DFT results

[MS2] monoclinic As8GeHg2Mg2Pb3 (C2) (remark: doubtful: it includes the strain energy of another functional's geometry): energy of mixing ΔE_mix (reference states: MgHgPb2As4 and MgHgGe2As4, both in space group I-4) = 8.109 meV atom⁻¹
[HSE06 hybrid DFT] monoclinic As4GeHgMgPb (C2) (remark: doubtful: it includes the strain energy of another functional's geometry): energy of mixing ΔE_mix (reference states: MgHgPb2As4 and MgHgGe2As4, both in space group I-4) = 6.809 meV atom⁻¹